First-principles data

LiVF4 in I41md by HSE03 → net magnetic moment μ 0.33 Bohr magnetons per atom
Hf4CrN5 in I4/m by SevenNet-l3i5 (machine-learned potential) → second-order elastic constant C44 74.57 GPa, ν_VRH 0.361, longitudinal wave velocity of the polycrystalline aggregate 5.362 km s⁻¹, polycrystalline transverse sound velocity 2.503 km s⁻¹, Θ_D (elastic) 372.6 K
MnPS3 in C2/m by rev-vdW-DF2 → cell volume per atom 19.9 A^3/atom
TaCrMoC3 in P3m1 by DFT-r2SCAN → cell volume per atom 10.2 A^3/atom
Rb2MnSe2 in Ibam, +1.2% biaxial strain in the (100) plane by DFT-PBE → maximum local spin moment 4.186 μ_B, energy difference ΔE with respect to the unstrained lattice 0.979 meV/atom, ⟨σ_∥⟩ (tension positive) 0.356 GPa
Fe2Co2Ni in R3m, -1.5% uniaxial strain along [11-20] by SevenNet-l3i5 (machine-learned potential) → energy difference ΔE with respect to the unstrained lattice 2.061 meV/atom, σ_uniaxial (tensile > 0) -4.062 GPa
ordered AlP0.5As0.25Sb0.25 in Cm by DFT (LDA) → cell volume per atom 22.8 A^3/atom
Ru7Pt in Im-3m, on the lattice of Ru7Co by DFT (LDA) → density of states N(E) averaged over approximately E_F ± 0.2 eV 1.981 states/eV per atom
NaLaHf2O6 in P4/mmm by MACE-MPA-0+D3(BJ) (machine-learned potential) → incompressibility 179 GPa
ZrNb3Si2Ge2 in Pmm2, -1.6% biaxial strain in the (001) plane by DFT-PBEsol → lattice parameter a 3.547 angstrom, b lattice parameter 7.562 angstrom, c-axis lattice parameter 4.869 angstrom, density 7.264 g/cm³, avg. NN distance r_NN 2.602 angstrom, minimum first-shell distance around Nb 2.585 angstrom
ordered Cd0.75Zn0.25S in P-43m by PBE+D3 → lowest zone-center optical phonon frequency (negative if imaginary) 58.20 cm^-1
ordered Hg0.5Cd0.5Te in F-43m by MACE-MPA-0 (machine-learned potential) → cell volume per atom 36.9 A^3/atom
ZrGeO4 in I-4m2, +1.5% biaxial strain in the (110) plane by SevenNet-0 (machine-learned potential) → energy difference ΔE with respect to the unstrained lattice 3.632 meV/atom, ⟨σ_∥⟩ (tension positive) 2.966 GPa
ZrVS4 in P-6m2, on the lattice of ZrMoS4 by vdW-DF (remark: doubtful) → density of states N(E) averaged over approximately E_F ± 0.2 eV 0.118 states/eV per atom, electron spin polarization in an energy window around E_F 48.38 %
Ca5Co3Ge4O16 in P-1 by PBE+U → formation energy from the elements -2.52 eV/atom
L12 ScGa3 by optB86b-vdW (remark: doubtful) → density of states N(E) averaged over approximately E_F ± 0.2 eV 0.459 states/eV per atom, average v_F 5.966 10⁵ m/s
ZrTi3Se8 in P-4m2, +2% biaxial strain in the (100) plane by DFT-PBEsol → cell volume per atom 23.2 A^3/atom
TaNb5N6 in P-6m2, +2.4% biaxial strain in the (0001) plane by DFT-PBE → density of states N(E) averaged over approximately E_F ± 0.4 eV 0.247 states/eV per atom, energy difference ΔE with respect to the unstrained lattice 25.70 meV/atom, ⟨σ_∥⟩ (tension positive) 15.53 GPa
ordered InP0.5As0.5 in R3m, +2% uniaxial strain along [11-20] by LAK → cell volume per atom 28.6 A^3/atom
ordered GeSe0.375Te0.625 in Cm, +1.5% biaxial strain in the (001) plane by DFT-PBEsol → cell volume per atom 24.8 A^3/atom
FeGa2O4 in Imma by DFT-r2SCAN → maximum local spin moment 3.630 μ_B
SnSi4C5 in Imm2 by GFN1-xTB (tight binding) (remark: doubtful) → hole effective mass m_h* harmonically averaged over directions 0.832 mₑ
NiGe in Pnma, on the lattice of RhGe by DFT-PBEsol → density of states N(E) averaged over approximately E_F ± 0.4 eV 0.420 states/eV per atom
InH2F in P4/mmm, +1.5% uniaxial strain along [001] by DFT-PBEsol → density of states N(E) averaged over approximately E_F ± 0.2 eV 0.069 states/eV per atom, energy difference ΔE with respect to the unstrained lattice 2.236 meV/atom, σ_uniaxial (tensile > 0) 3.170 GPa
VSnO4 in Pnc2 by revPBE → calculated bandgap 0.00 eV
ordered Sn0.5Ge0.5S2 in P-3m1, +2.25% shear strain between [11-20] and [0001] by rev-vdW-DF2 → energy difference ΔE with respect to the unstrained lattice 0.336 meV/atom, σ_shear 0.227 GPa
ZnTiCO in R3m, +1.5% biaxial strain in the (10-10) plane by DFT-PBE → calculated bandgap 0.00 eV
ordered W0.5Mo0.5O3 in P4mm, -2.4% biaxial strain in the (001) plane by HSE06@PBE → calculated lowest direct band-gap energy E_dir 1.792 eV
Li2TaOsSe6 in R3 by DFT-PBE → electronic density of states at the Fermi level N(E_F) 0.715 states/eV per atom
WTiO4 in P21/c, +2% uniaxial strain along [100], other dimensions held by DFT-PBE → density of states N(E) averaged over approximately E_F ± 0.4 eV 0.568 states/eV per atom, energy difference ΔE with respect to the unstrained lattice 4.437 meV/atom, σ_uniaxial (tensile > 0) 6.633 GPa
HfZrN2F2 in P-4m2, +2% uniaxial strain along [110] by GLLB-SC → calculated bandgap 5.98 eV
BeHg3Zn2Se6 in Cm, on the lattice of BeHg3Zn2S6 by DFT-r2SCAN (remark: doubtful: a control may not isolate what it is meant to, or may not be quite as described) → hole effective mass m_h* harmonically averaged over directions 0.235 mₑ